Computed values

Si(111), with one H on each top Si atom, reaction Si-H* + AlMe3 → Si-AlMe2* + CH4 (ligand exchange on a hydrogen-ended surface), 1.15 nm² cell by HSE06-D3(BJ)//r2SCAN+rVV10 with a CCSD(T) cluster correction (remark: not checked against measurements) => reaction barrier with respect to the adsorbed initial state 1.30 eV, transition-state energy relative to the separated reactants 0.81 eV, Ea,rev (from adsorbed products) 1.71 eV, overall Ea (max. rise from any state to a later state, incl. desorption) 1.30 eV